Computed values

Compound  Space group  Theory  Result
Zn₂Rh₃Ta  Cmmm, No. 65  r²SCAN  plasma energy 2.57 eV; rms electron group velocity at E_F 3.51 ×10⁵ m/s; ρ_0 × λ 29.8 ×10⁻¹⁶ Ω m²; ħω_p,min 2.26 eV; largest principal plasma frequency 2.74 eV; product of resistivity and electron mean free path along the most favourable axis 26.7 ×10⁻¹⁶ Ω m²
In₃Na₂RbI₆  C2/m, No. 12  r2SCAN+rVV10  magnitude of e²qQ/h at the Na site 1.06 MHz; highest ν_NQR(Na) 0.534 MHz